Compound & Symmetry & System & Theory & Remark & Electron affinity (EA) [eV] \\
\hline
CsCl-type CsH & Pm-3m & (110) surface, 5.4 Å film & DFT (PBE) & - & 0.7 \\
W2MoS3Se3 & - & sheet & DFT (PBE) & doubtful & 3.7 \\